{"compound": "Ir/Pd/Ag(111) (ε = −2%, T = 50 °C, p = 100 Pa)", "method": "RPBE", "E_act for O + H [eV]": 1.41}